Simulation summary

RbFeSe$_2$O$_8$ (P321); r²SCAN+U; electric field gradient (EFG) V$_{zz}$ at rubidium nuclei: 3.32 ×10²¹ V/m²; asymmetry parameter of the electric field gradient at Rb: 0.00; magnitude of the Rb quadrupole coupling constant: 10.7 MHz; max. NQR freq. (Rb): 5.35 MHz; electric field gradient (EFG) V$_{zz}$ at iron nuclei: -3.05 ×10²¹ V/m²; asymmetry parameter of the electric field gradient at Fe: 0.00